DFT results

PBEsol0 run on TiSn3SSe7 in P3m1, #156 finished: calculated smallest direct gap = 1.553 eV